{"formula": "hexagonal VB2", "xc": "r2SCAN meta-GGA", "remark": "without LO-TO splitting", "top zone-centre optical mode [cm^-1]": 931}